Task: estimate the DFT (r2SCAN) result for IrRh [P4/mmm].
Answer: intrinsic resistivity at 300 K 5 micro-ohm cm

Q: What does SevenNet-0 (machine-learned potential) give for MoNi2Al [#194]?
A: The polycrystalline shear modulus in the Voigt-Reuss-Hill approximation is 43.00 GPa, the E_Hill is 118.8 GPa, the stiffness matrix element C11 is 221.5 GPa, the stiffness matrix element C12 is 155.7 GPa, the stiffness matrix element C13 is 119.9 GPa and the stiffness matrix element C33 is 258.7 GPa.